Calculated properties

SevenNet-l3i5+D3(BJ) (machine-learned potential) run on Br2CdF2K2 [P4/mmm] finished: atomic volume = 27 Å³/atom
r2SCAN+rVV10 run on GeSe, sheet (remark: doubtful) finished: electron effective mass m* = 0.17 m₀
PBE run on AgAuSn8 [C222] finished: DOS within ~0.2 eV of EF = 0.462 states/eV per atom
PBE run on tungsten sulfide selenide (WSeS), 2D form, +2.25% uniaxial strain along the shortest lattice vector, other dimensions fixed (remark: doubtful) finished: EA = 3.8 eV
PBEsol run on rock-salt HfC [Fm-3m], -2% uniaxial strain along [001] finished: DOS within ~0.2 eV of EF = 0.142 states/eV per atom, strain energy per atom = 8.173 meV per atom, σ_uniaxial (tensile > 0) = -11.10 GPa
PBEsol run on Fe3Ge5HfMn3Si [P2], under biaxial strain of -0.8% in the (100) plane finished: atomic volume = 13 Å³/atom
r2SCAN+rVV10 run on BiCoMn [Pnma] (remark: doubtful: it includes the strain energy of another functional's geometry) finished: E_f = 0.2 eV atom⁻¹
r2SCAN+D3(BJ) run on stannic sulfide (SnS2) [I-42d] (remark: doubtful: it includes the strain energy of another functional's geometry) finished: energy relative to the 1T phase = 101.4 meV per atom
MACE-MPA-0 (machine-learned potential) run on TiMoNi2Si4 [P2/m] finished: atomic volume = 13 Å³/atom
vdW-DF-cx run on CoMn2NiP2 [P21/m] finished: total magnetic moment per atom = 0.8 μB per atom
SevenNet-0 (machine-learned potential) run on SnSi2O6 [C222] finished: atomic volume = 17 Å³/atom
r²SCAN run on LuAu2In [Fm-3m], +3% biaxial strain in the (001) plane finished: DOS within ~0.2 eV of EF = 0.374 states/eV per atom, ⟨vF⟩ = 9.052 10⁵ m/s, strain energy per atom = 6.483 meV per atom, ⟨σ∥⟩ (tension positive) = 2.084 GPa